[DFT-r2SCAN] intermetallic Y3Mg3IrPd2 (10-10) (P-62m, hexagonal), Y termination above Pd: perpendicular relaxation of the outermost yttrium atoms away from the slab's central plane = -0.17 Å